{"compound": "Fe9Al2Ge", "space_group": "P-3m1", "method": "GGA-PBEsol", "ΔH_f [eV atom⁻¹]": -0.17}
{"compound": "ordered Ta0.5Nb0.5VGe0.5Si0.5", "space_group": "Pm", "method": "PET-OMat-S (machine-learned potential)", "ΔH_f [eV atom⁻¹]": -0.52}
{"compound": "CoAgInSb", "space_group": "P2/m", "method": "GGA-PBEsol", "ΔH_f [eV atom⁻¹]": 0.09}
{"compound": "PuGe3", "space_group": "Pm-3m", "method": "GGA-PBEsol", "remark": "not the ground state", "ΔH_f [eV atom⁻¹]": -0.54}
{"compound": "PbCu2O2", "space_group": "I41/amd", "method": "r2SCAN meta-GGA", "ΔH_f [eV atom⁻¹]": -0.73}
{"compound": "HfSnPt2S8", "space_group": "C2/m", "system": "C2/m-ordered, unlike-pair fraction 33%", "method": "LAK", "remark": "doubtful: it includes the strain energy of another functional's geometry", "ΔH_f [eV atom⁻¹]": -0.81}
{"compound": "KCdBiBr6", "space_group": "P312", "method": "DFT-LDA", "ΔH_f [eV atom⁻¹]": -1.28}
{"compound": "Hf2TiGe2", "space_group": "P4/mbm", "method": "BEEF-vdW", "ΔH_f [eV atom⁻¹]": -0.64}
{"compound": "ZnS2C2Se6F6", "space_group": "R-3", "method": "r2SCAN+D3(BJ)", "ΔH_f [eV atom⁻¹]": -0.67}
{"compound": "Ba2LuBiO6", "space_group": "C2/m", "method": "DFT-LDA", "remark": "doubtful: it includes the strain energy of another functional's geometry", "ΔH_f [eV atom⁻¹]": -2.77}
{"compound": "Be2CdTe3", "space_group": "I4/mmm", "method": "MS-PBEl", "remark": "doubtful: it includes the strain energy of another functional's geometry", "ΔH_f [eV atom⁻¹]": 0.07}
{"compound": "HgZn3S2Se2", "space_group": "Pmm2", "method": "r2SCAN+rVV10", "remark": "doubtful: it includes the strain energy of another functional's geometry", "ΔH_f [eV atom⁻¹]": -0.72}